Simulation summary

At the HSE06 on r2SCAN geometries level, an O atom (bonded to 1 In, 1 Ga and 2 Zn; 2.95 Å from the defect) at interstitial H (charge -1; as a hydroxyl; nearest metals Zn at 2.5 Å, Ga at 2.6 Å, In at 2.7 Å, Zn at 2.8 Å and Ga at 3.0 Å) in low-density amorphous InGaZnO<sub>4</sub> (5.53 g/cm³) (remark: such values missed their lab check; a learned potential made the glass; the structure isn't a minimum in HSE06; metals trap two of the electrons, and in HSE06 such forms are almost never as stable as charge +1; includes a lasting rearrangement of the glass) shows a quadrupole coupling C_Q of ¹⁷O of 2.26 MHz.